ordered SiTe0.5Se1.5 (space group Cm)
functional: r2SCAN+rVV10
average Bader volume per Si atom: 10.2 Å³
average Bader volume per Te atom: 44.1 Å³
average Bader volume per Se atom: 38.6 Å³

RbNb4Cl11 (space group Pmma)
functional: r2SCAN meta-GGA
average Bader volume per Rb atom: 30.0 Å³
average Bader volume per Nb atom: 13.4 Å³
average Bader volume per Cl atom: 27.0 Å³

Fe7Ta6 (space group R-3m)
functional: r2SCAN meta-GGA
average Bader volume per Ta atom: 15.8 Å³
average Bader volume per Fe atom: 13.0 Å³

ZnNdSbO (space group P4/nmm)
functional: r2SCAN meta-GGA
average Bader volume per Nd atom: 18.7 Å³
average Bader volume per Zn atom: 15.7 Å³
average Bader volume per Sb atom: 35.1 Å³
average Bader volume per O atom: 13.8 Å³

Nb5V5Ge6 (space group Amm2)
functional: r2SCAN meta-GGA
average Bader volume per Nb atom: 16.0 Å³
average Bader volume per V atom: 11.1 Å³
average Bader volume per Ge atom: 18.2 Å³

Zr3C2As (space group P63/mmc)
functional: r2SCAN meta-GGA
average Bader volume per Zr atom: 12.5 Å³
average Bader volume per C atom: 15.4 Å³
average Bader volume per As atom: 23.6 Å³

NbZrTe4 (space group C2/m)
functional: r2SCAN+rVV10
average Bader volume per Zr atom: 14.8 Å³
average Bader volume per Nb atom: 15.9 Å³
average Bader volume per Te atom: 35.5 Å³

Mn2FeAuN (space group P4/mmm)
functional: r2SCAN meta-GGA
average Bader volume per Mn atom: 10.1 Å³
average Bader volume per Fe atom: 10.6 Å³
average Bader volume per Au atom: 22.2 Å³
average Bader volume per N atom: 9.5 Å³

C7H6ClNO2 (space group P-1)
functional: r2SCAN+rVV10
average Bader volume per C atom: 8.7 Å³
average Bader volume per H atom: 5.7 Å³
average Bader volume per O atom: 15.3 Å³
average Bader volume per N atom: 15.1 Å³
average Bader volume per Cl atom: 29.3 Å³

dihafnium sulfide (space group P-3m1)
functional: r2SCAN meta-GGA
average Bader volume per Hf atom: 19.0 Å³
average Bader volume per S atom: 19.9 Å³

CaBi3O13P3 (space group P21/m)
functional: r2SCAN meta-GGA
average Bader volume per Ca atom: 13.1 Å³
average Bader volume per Bi atom: 19.0 Å³
average Bader volume per P atom: 2.9 Å³
average Bader volume per O atom: 16.3 Å³

Pd5ScSe (space group P4/mmm)
functional: r2SCAN meta-GGA
average Bader volume per Sc atom: 9.8 Å³
average Bader volume per Pd atom: 17.6 Å³
average Bader volume per Se atom: 17.0 Å³

barium hafnium sulfide (space group Pnma)
functional: r2SCAN meta-GGA
average Bader volume per Ba atom: 26.2 Å³
average Bader volume per Hf atom: 12.2 Å³
average Bader volume per S atom: 28.3 Å³

FeGdBa2O6 (space group Fm-3m)
functional: r2SCAN+U
average Bader volume per Ba atom: 21.9 Å³
average Bader volume per Gd atom: 13.5 Å³
average Bader volume per Fe atom: 6.3 Å³
average Bader volume per O atom: 12.8 Å³

BaAgGa2Sn (space group Imm2)
functional: r2SCAN meta-GGA
average Bader volume per Ba atom: 27.2 Å³
average Bader volume per Ag atom: 24.5 Å³
average Bader volume per Ga atom: 22.5 Å³
average Bader volume per Sn atom: 27.7 Å³

Bi5O7F (space group C2/m)
functional: r2SCAN+rVV10
average Bader volume per Bi atom: 21.2 Å³
average Bader volume per O atom: 14.0 Å³
average Bader volume per F atom: 17.8 Å³

GaNb4Sb2 (space group I4/mcm)
functional: r2SCAN meta-GGA
average Bader volume per Nb atom: 16.5 Å³
average Bader volume per Ga atom: 15.2 Å³
average Bader volume per Sb atom: 27.8 Å³

ReMnSr2N4 (space group Pmmn)
functional: r2SCAN meta-GGA
average Bader volume per Sr atom: 17.6 Å³
average Bader volume per Mn atom: 13.7 Å³
average Bader volume per Re atom: 14.2 Å³
average Bader volume per N atom: 15.7 Å³

Cu2LiGe (space group Fm-3m)
functional: r2SCAN meta-GGA
average Bader volume per Li atom: 3.0 Å³
average Bader volume per Cu atom: 14.3 Å³
average Bader volume per Ge atom: 17.9 Å³

low-temperature monoclinic bismuth orthophosphate
functional: r2SCAN meta-GGA
average Bader volume per Bi atom: 16.4 Å³
average Bader volume per P atom: 2.8 Å³
average Bader volume per O atom: 13.8 Å³

Nb12In3Ga (space group Pmmm)
functional: r2SCAN meta-GGA
average Bader volume per Nb atom: 17.8 Å³
average Bader volume per In atom: 20.7 Å³
average Bader volume per Ga atom: 17.6 Å³

YRhGa5 (space group P4/mmm)
functional: r2SCAN meta-GGA
average Bader volume per Y atom: 14.9 Å³
average Bader volume per Rh atom: 19.6 Å³
average Bader volume per Ga atom: 18.2 Å³

BaZr5N7 (space group Cmcm)
functional: r2SCAN meta-GGA
average Bader volume per Ba atom: 21.0 Å³
average Bader volume per Zr atom: 11.3 Å³
average Bader volume per N atom: 14.3 Å³

spinel cobalt(II) chromite
functional: r2SCAN+U
average Bader volume per Co atom: 11.2 Å³
average Bader volume per Cr atom: 7.6 Å³
average Bader volume per O atom: 11.6 Å³